First-principles data

Calculations on F incorporated on the S sublattice (F_S) in Rb₂S₄U [I4/mmm] with r2SCAN+rVV10, against HSE06's band edges yield a donor ionization energy of 0.75 eV, an acceptor ionization energy of 1.30 eV and a depth ΔE of the deepest defect level from the closer of Ec and Ev of 0.62 eV. With r2SCAN+rVV10, against HSE06's band edges, we obtain for a C interstitial (Cᵢ) in Cu₂HgSe₂SiTe₂ [C2] a donor ionization energy of 0.80 eV and a depth ΔE of the deepest defect level from the closer of Ec and Ev of 0.03 eV. With r2SCAN, against HSE06's band edges, we obtain for Lu incorporated on the Pa sublattice (Lu_Pa) in Li₃PaS₄ [P2/c] a donor ionization energy of 2.15 eV, an acceptor ionization energy of 1.17 eV, a defect luminescence band maximum of 1.21 eV and a defect capture barrier Eb (classical) of 0.57 eV. Calculations on a Cu interstitial (Cuᵢ) in post-perovskite GeMgO₃ [Cmcm] with r2SCAN, against HSE06's band edges yield a donor ionization energy of 0.61 eV, a depth ΔE of the deepest defect level from the closer of Ec and Ev of 1.30 eV and an acceptor ionization energy of 4.67 eV. With a hydrogen-like model (on r2SCAN's band mass), we obtain for a H interstitial (Hᵢ) in ordered Cu₂Hg₀.₆Zn₀.₄SnS₄ [C2] (remark: a hydrogen-like estimate) a donor ionization energy of 0.01 eV and a depth ΔE of the deepest defect level from the closer of Ec and Ev of 0.01 eV. With r2SCAN, against HSE06's band edges, we obtain for a F interstitial (Fᵢ) in BaO₃Zn₂ [Immm] a donor ionization energy of 2.54 eV, an acceptor ionization energy of 0.77 eV and a depth ΔE of the deepest defect level from the closer of Ec and Ev of 0.77 eV. With r2SCAN+rVV10, against HSE06's band edges, we obtain for a Co interstitial (Coᵢ) in Se₂W [P6₃/mmc] (remark: relaxed again to a volume 9% larger than its try's) a donor ionization energy of 0.73 eV, an acceptor ionization energy of 0.94 eV and a depth ΔE of the deepest defect level from the closer of Ec and Ev of 0.73 eV. With a hydrogen-like model (on r2SCAN+rVV10's band mass), we obtain for interstitial Al in Bi4Te3Se3 [R3m] (remark: a hydrogen-like estimate) a donor ionization energy of 0.00 eV and a depth ΔE of the deepest defect level from the closer of Ec and Ev of 0.01 eV. Calculations on Rh incorporated on the Nb sublattice (Rh_Nb) in MoNb₂O₈ [P1] with r2SCAN, against HSE06's band edges yield a donor ionization energy of 2.36 eV, an acceptor ionization energy of 2.13 eV, a depth ΔE of the deepest defect level from the closer of Ec and Ev of 1.16 eV, a defect luminescence band maximum of 1.38 eV and a defect capture barrier Eb (classical) of 0.63 eV. With r2SCAN, against HSE06's band edges, we obtain for Zr on Cu's site in Cu2ZnSiTeSe3 [Cm] a donor ionization energy of 0.40 eV and a depth ΔE of the deepest defect level from the closer of Ec and Ev of 0.59 eV. With r2SCAN+rVV10, against HSE06's band edges, we obtain for In incorporated on the Ge sublattice (In_Ge) in orthorhombic GeS [Pnma] a donor ionization energy of 1.23 eV, an acceptor ionization energy of 0.66 eV, a depth ΔE of the deepest defect level from the closer of Ec and Ev of 0.66 eV, a defect luminescence band maximum of 0.81 eV and a defect capture barrier Eb (classical) of 0.75 eV. With a hydrogen-like model (on r2SCAN's band mass), we obtain for Al incorporated on the Be sublattice (Al_Be) in BeCd₃S₄ [I-42m] (remark: a hydrogen-like estimate) a donor ionization energy of 0.04 eV and a depth ΔE of the deepest defect level from the closer of Ec and Ev of 0.04 eV.